DFT results

We ran r2SCAN meta-GGA on Ba2Sr8Pd (space group P-1) and found that its ΔEf is -0.14 eV atom⁻¹.
We ran r2SCAN meta-GGA on ScPt2B (space group P6222) and found that its ΔEf is -1.01 eV atom⁻¹.
When CoNi2Rh9 (space group P4/mmm, #123) is calculated with r2SCAN meta-GGA, the ΔEf is 0.02 eV atom⁻¹.
When NaLi2Mg2SbO6 (space group C2/m, #12) is calculated with r2SCAN meta-GGA, the ΔEf is -2.31 eV atom⁻¹.
We ran r2SCAN meta-GGA on MnFeZn2 (space group P4mm) and found that its ΔEf is -0.01 eV atom⁻¹.
When Zr4CS (space group C2/m, #12) is calculated with r2SCAN meta-GGA, the ΔEf is -0.95 eV atom⁻¹.
We ran r2SCAN meta-GGA on LaNiPdSn2 (space group P4/nmm) and found that its ΔEf is -0.70 eV atom⁻¹.
We ran r2SCAN meta-GGA on Sc2HfPt9 (space group P4/mmm, #123) and found that its ΔEf is -1.14 eV atom⁻¹.